DFT results

TiSiO<sub>4</sub> in P2, No. 3; DFT-PBEsol; Ti–neighbour distance averaged over the 4 closest atoms: 1.805 Å